Simulation summary

Ti3TaAl2N2 (space group P-3m1, #164), -1.5% [11-20] uniaxial strain, lateral dimensions fixed by MS1 → DOS within ~0.4 eV of EF 0.352 states/eV per atom